InGaZnO₄ (amorphous), O atom (neighbours Ga at 1.79 Å (which has 4 O), In at 2.02 Å (5 O)), quenched, defect-free, sample ID 8, 1 eV broadening applied, energy calibrant: measured ZnO peak by LAK with a full core hole on r2SCAN geometries (remark: such values missed their lab check; a learned potential made the glass) => O K-edge XANES onset energy at σ = 0.25 Mb 531.03 eV, spectral centroid Ec of the oxygen K-edge absorption in the range 528 to 548 eV 538.15 eV, 1st peak energy in O K-XANES (of 3 peaks) 533.3 eV, hν at the 2nd of 3 O K-edge absorption maxima 535.5 eV, O K-edge absorption peak energy (3rd of 3 peaks) 545.5 eV